Crystal  Symmetry  System  Theory  Remark  Result
the reaction Ni(dmap)2* → Ni(dmap)* + dmap* on Ni/Si-terminated NiSi(010) (axes b < a < c)  -  dmap: 1-dimethylamino-2-propoxide  optB88-vdW//rev-vdW-DF2  this method puts whole depositions too far uphill  energy of reaction with all species adsorbed separately -2.00 eV
zinc-blende CdTe  F-43m  Ta on Cd's site, net spin 0 μB at charge +3 and 1 μB at charge +2  DFT-r2SCAN  -  generalized coordinate change ΔQ, charge states +3/+2 3.33 amu^½ Å; peak atomic displacement for the +3/+2 charge-state pair 0.08 angstrom
m-HfO2  -  F_i–Ca_Hf center, M_tot = 1 μ_B at q = -2, M_tot = 0 μ_B at q = -3, metastable state at q = -3  r²SCAN + one-dimensional multiphonon theory with HSE06 coupling  one charge is never the lowest (negative U); other routes probably dominate; such values missed their lab check badly, and real capture can be far faster  direct multiphonon electron capture cross-section at 300 K, charge state -2 1.5e-23 cm²
AlN  -  H_i–Sc_Al center, M_tot = 0 μ_B at q = +1, M_tot = 1 μ_B at q = 0, metastable state at q = +1  DD-r²SCAN  one charge is never the lowest (negative U)  generalized coordinate change ΔQ, charge states +1/0 2.42 amu^½ Å; peak atomic displacement for the +1/0 charge-state pair 1.01 angstrom
α-AlF3(01-12) at its sixfold site  -  reaction Al(HCOO)* + 2 F* → Al vacancy + AlF2(HCOO)(g) at a top Al atom (originally bonded to 6 F), 1.92 nm² cell  HSE06-D3(BJ)//r²SCAN+rVV10  not checked against measurements  desorption energy of the etching product 6.01 eV
amorphous SiO2 slab bearing 4.1 OH per square nanometer of surface  -  band of the scissor of CH2 bonded to two C (2 modes per cell) at the reacting site after the step O-H* + SiMe3(NC4H8) → O-SiMe2(NC4H8)* + CH4, slab model with a cell area of 1.5 nm²  r²SCAN+rVV10  such values missed their lab check in r2SCAN+rVV10; one small patch, and a learned potential made the glass; the product may have lower forms  lower end of the band's harmonic frequency range 1476 cm-1; ν̃_harm of the band's highest-wavenumber component 1482 cm-1
the gas-phase silylation NiCl2 + SiHCl3 → Ni(SiCl3)Cl + HCl  -  -  ωB97X-D3(BJ) (ωB97X-V for some structures)  -  activation entropy ΔS‡ at 298 K and 1 bar for the singlet pathway from isolated reactants -150.6 J/(mol K); zero-point energy correction to the activation enthalpy from separated reactants (singlet pathway) -5.1 kJ mol⁻¹
wurtzite AlN co-doped with Zn (8.33% of cation sites) and Zr (8.33% of cation sites)  -  film orientation (0001), biaxial strain -1%, one Al40Zn4Zr4N48 SQS, switching path: uniform, via layered hexagonal  DFT (LDA)  not checked against measurements  energy barrier for polarization reversal 402.1 meV per formula unit; ΔE(reversed − initial), same dopant site occupancy 1.7 meV per formula unit; c-axis spontaneous polarization, half the polarization change on switching 131.4 μC cm⁻²
the reaction O3* → O2* + O* on Ru(10-15) precovered with 8.9 O per nm²  -  1.35 nm² cell  harmonic transition-state theory on optB88-vdW//rev-vdW-DF2  the same calculation in rev-vdW-DF2 missed its lab check on clean surfaces' barriers; an adsorbed state may be short-lived; it may split as it lands; the layer rearranges into a higher form than its reference, and a lower one may exist; the search may have missed a lower arrangement of the layer; the barrier may be far too high, as the top wasn't joined to the reactant; no saddle, as the path falls straight to the products  log₁₀ of the forward rate constant k_f (s⁻¹) at 200 °C 10.5; log₁₀ of the forward rate constant k_f (s⁻¹) at 300 °C 10.9; log₁₀ of the forward rate constant k_f (s⁻¹) at 400 °C 11.3
a-In-Zn-O (cation ratio In:Zn = 1:3)  -  O atom (neighbours Zn at 1.92 Å (which has 4 O), Zn at 1.95 Å (3 O), Zn at 1.98 Å (4 O), Zn at 2.05 Å (4 O); 2.71 Å from the defect) at an O vacancy (charge 0; the missing O was bonded to 1 In and 3 Zn; nearest metals Zn at 1.5 Å, Zn at 1.5 Å, In at 2.1 Å, Zn at 2.5 Å and Zn at 3.0 Å)  r²SCAN with half a core hole  such values missed their lab check; a learned potential made the glass; it may ionize in a larger cell  defect-induced shift of the same atom's O K-edge onset -0.97 eV; shift of the intensity-weighted mean energy of the O K-edge absorption vs. the same atom with the defect absent -0.36 eV
AsH3 on an otherwise clean Ni(111) surface  -  coverage 1.20 per nm², reacted: split into As (on Ni) and 3 × H (on Ni), 3 As-H bonds opened  vdW-DF2  the same calculation in r2SCAN+rVV10 missed its lab check; other products may be lower  reactive adsorption energy relative to the gas-phase molecule (negative = exothermic) -2.34 eV
gas-phase reaction WCl5I + HI → WCl4I2 + HCl  -  -  CCSD(T)//ωB97X-D3(BJ)  the same calculation in ωB97M-V missed its lab check on transition metals' reaction enthalpies  reaction enthalpy ΔH_r (298 K) -1.2 kJ mol⁻¹
amorphous In-Zn oxide (In:Zn = 1:5)  -  Zn atom (bonded to 4 O; 2.12 Å from the defect) at an O vacancy (charge +2; the missing O was bonded to 4 Zn; nearest metals Zn at 1.9 Å, Zn at 1.9 Å, Zn at 2.1 Å, Zn at 2.3 Å and Zn at 3.4 Å)  LAK on r²SCAN geometries  such values missed their lab check; a learned potential made the glass; includes a lasting rearrangement of the glass  ⁶⁷Zn quadrupolar coupling constant C_Q -17.1 MHz
the aqueous cleavage of the Si-O bond of Si(OSiH3)F2-OSiH3 (a cluster model of SiO2) by OH⁻  -  1 further explicit water, etchant at 1 mol/L, associative path  LC-ωPBE-D3(BJ)/SMD//B3LYP-D4  this method missed its lab check; in ωB97M-V/SMD it lies below a neighboring minimum, so is no barrier from that side; with so few waters the separated reactants lie too high, so the etchant seems too reactive  ΔG_TS1 referenced to the separate reactants (Si–O bond making and H transfer, T = 25 °C) 27.3 kJ mol⁻¹
ordered Sc0.125Al0.875N  Cm, no. 8  Li_i, alloy with ordered site occupancies  DD-RSH-CAM  a lower state may be missing; the carriers may be the host's own; a further charge may be stable; this method missed its lab check  maximum stable charge state 1 e; lowest thermodynamically stable charge state 0.00 e
a-In-Ga-O (cation ratio In:Ga = 2:1)  -  Ga atom (bonded to 5 O; 2.37 Å from the defect) at interstitial H (charge +1; as a hydroxyl; nearest metals Ga at 2.4 Å, In at 2.6 Å, Ga at 2.7 Å, In at 2.7 Å and Ga at 2.8 Å)  LAK on r²SCAN geometries  such values missed their lab check; a learned potential made the glass  ⁷¹Ga quadrupole coupling constant (C_Q) -29.1 MHz
zinc-blende BN  -  Vac_N–Be_B center, spin-1/2 center with charge -1, near-Cs symmetry  DD-PBE0 on HSE06 geometries  -  net spin magnetization summed over all B sites 0.81 electrons; net spin magnetization summed over all Be sites 0.04 electrons; net spin magnetization summed over all N sites 0.15 electrons
ZnO  -  Vac_Zn–In_Zn center, total magnetization (μB): 2 for q = +1, 1 for q = 0  HISS  such values missed their lab check  E_em for electron capture at q = +1 (vertical, if radiative) 1.41 eV; vertical optical ionization energy, electron to the conduction band, initial charge state 0 3.41 eV; vertical optical ionization energy, hole to the valence band, initial charge state +1 2.05 eV
perovskite CaTiO3 with 1 Ti replaced by Ce in a supercell of 8 formula units  -  σ = 0, SG P1, a_pc ≤ b_pc ≤ c_pc, single-domain, T = 0 K, constant strain  DFT (LDA)  the same calculation in r2SCAN+rVV10 missed its lab check; the cell is polar, so this may be a frozen ferroelectric's response; r2SCAN+rVV10 overestimates undoped CaTiO3's permittivity  isotropic average of the static dielectric tensor 67.6; static k-value in the a direction 78.1; static ε_r along b 65.4; static dielectric constant along c 59.4
the product complex of the gas-phase protolysis Mo((CH3)3CN)2(N(CH3)2)2 + CH3CH(CH3)OH → Mo(CH3CH(CH3)O)((CH3)3CN)2(N(CH3)2) + HN(CH3)2  -  singlet  ωB97X-D3(BJ)  -  ΔS with respect to the free reactants at 298 K and 1 bar -216.5 J/(mol K); Σq_Hirshfeld (atoms of reactant 1) 0.14 e
an intermediate of the gas-phase protolysis RhF6 + HCl → RhClF5 + HF  -  quartet, whose only reacting bonds are the old Rh-F and the new H-F  ωB97X-D3(BJ)  -  hydrogen–fluorine distance for the bond that the reaction forms 0.99 angstrom; Mayer bond order of the H–F bond formed in the reaction 0.76
SiC  P63mc, no. 186  B interstitial at an a-type TED, polytype 4H, 1/3⟨11-20⟩(1-100) slip system, ξ = [0001], minimum-energy core among those found, linear defect density of 1 per 10.1 Å  DFT-r2SCAN  this method missed its lab check in Si; may not be converged with the cell's size; a better reconstructed core would probably bind less  binding energy to the dislocation (positive = attractive) for a mid-gap Fermi level, charge state 0 at the core and +1 in the bulk 8.89 eV; segregation energy to the dislocation for charge state +1, sign chosen so that positive means attraction 8.53 eV; segregation energy to the dislocation for charge state 0, sign chosen so that positive means attraction 10.08 eV; segregation energy to the dislocation for charge state -1, sign chosen so that positive means attraction 10.57 eV
the transition state in the aqueous cleavage of the Y-O bond of YCl2(H2O)-OY(OH)2(H2O) (a cluster model of Y2O3) by OH⁻  -  3 further explicit waters, etchant at 1 mol/L, hydrolysis; at this point: Y-O breaks  ωB97M-V/SMD//B3LYP-D4  -  Wiberg bond order (WBO) of the yttrium–oxygen bond to the leaving group 0.08
β-Si3N4(0001) surface terminated with 6.0 NH2 and 6.0 NH per nm²  -  band of the symmetric N-H stretch of NH2 bonded to Si (one mode per cell) at the reacting site before the step N-H* + N-HfCl3* → (N)2HfCl2* + HCl (earlier: HfCl4 binds at N-H and loses Cl as HCl), slab model with a cell area of 1.5 nm²  r²SCAN+rVV10  not checked against measurements  IR band intensity per simulation cell (electric field along the surface normal) 3.3 km/mol
gaseous Te(NEt2)(OH)  -  name: (diethylamido)(hydroxo)tellurium  PBE0-D3(BJ)//ωB97X-D3(BJ)  not checked against measurements  vertical IP 7.91 eV; electron affinity (adiabatic) 0.71 eV; anion vertical electron detachment energy (VEDE) 2.08 eV
interstitially incorporated La in amorphous MgAl2O4  -  charge +3, Fermi level at the gap centre, ⟨lowest-energy site⟩ averaged over the simulation cells  HSE06 on r²SCAN geometries  not checked against measurements; a learned potential made the glass  solution energy relative to a free La atom -7.80 eV
ordered PbZr0.5Ti0.5O3  R3m, no. 160  Pd_Ti, best-case growth conditions for incorporation, μ_Pd = -0.15 eV and μ_Ti = -8.05 eV with the elemental standard states as zero  r²SCAN with HSE06 band edges  the defect may not keep this charge in a larger cell; not checked against measurements  formation energy E_f of the defect with charge +2 for a Fermi level at the top of the valence band 1.32 eV; formation energy E_f of the defect with charge +1 for a Fermi level at the top of the valence band 1.19 eV
individual Si atom on the (100) surface of Rh  -  -  r²SCAN+rVV10  the program warned about an electronic state  shortest interatomic distance to Rh at the top of the lowest hopping barrier 2.23 angstrom; transition-state height above the clean surface's topmost atom, for the lowest-barrier hop 1.81 angstrom; Bader partial charge at the lowest-barrier hop's transition state 0.90 e; unsigned Hirshfeld spin moment of the adatom in the transition state for the easiest hop 0.00 μ_B
wurtzite-type GaN with iron substituted on 4.17% of the cation sites  -  cell and ions relaxed to zero stress, single Ga46Fe2N48 SQS cell  r²SCAN+rVV10  -  density ρ 6.096 g cm⁻³; effective polar phonon frequency perpendicular to c 554 cm-1; effective polar optical phonon frequency parallel to the c axis 531 cm-1
B on Si's site with added H near the interface of Si3N4 on Si(001)  -  9.3 Å into the Si from interface 1  DFT-r2SCAN  one site in one model; not checked against measurements  passivation energy relative to H2 molecules (negative if exothermic) with the Fermi level at Si midgap 0.43 eV
a-SiOₓ (x = 1.5, Si44O66 model)  -  reaction Si-Si + HCl → Si-Cl + H-Si of one molecule with one Si-Si bond, local geometry of one site picked for a low-lying saddle point: 2.3 Å bond from the attacked Si (bound to 2 O, 2 Si) to the leaving Si (bound to 3 O, 1 Si, angles to the bond 107°, 108° and 116°)  transition-state theory on r²SCAN+rVV10  not checked against measurements; the glass is a bond-switching model; other bonds change too; no tunnelling or back reaction  log₁₀ A (pre-exponential factor A in s⁻¹, with zero-point correction, 900 °C) 12.6
tetragonal SrTiO3  I4/mcm  Tc on Ti's site, charge -1, spin 1, about C2h symmetry, nucleus: Tc with 6 O at 1.98 to 2.02 Å, part of the defect and with the most spin  PBEsol on HSE06 geometries  transition-metal guests' couplings missed their lab check; some of the distortion may be the host's own; the orbital term is left out, and may be large  a_iso for technetium-99 -222 MHz; ⁹⁹Tc dipolar hyperfine constant b (A∥ = a + 2b) 39.1 MHz